First-principles data

non-crystalline InGaZnO$_4$ formed by cooling at 3 kelvin per picosecond, Ga atom (bonded to 5 O at 1.85 to 2.12 Å), defect-free, quenched sample 5 by r2SCAN with semicore states (remark: such values missed their lab check; a learned potential made the glass) → quadrupole coupling C_Q of ⁷¹Ga -9.2 MHz
amorphous Ga2O3, Ga atom (bonded to 4 O; 2.88 Å from the defect) at interstitial H (charge -1; as H on metal; nearest metals Ga at 1.6 Å, Ga at 1.9 Å, Ga at 2.8 Å, Ga at 2.9 Å and Ga at 2.9 Å) by DFT-r2SCAN (remark: such values missed their lab check; a learned potential made the glass; usually not the lowest form at this charge) → quadrupole coupling C_Q of ⁷¹Ga 13.6 MHz, field-gradient asymmetry η 0.14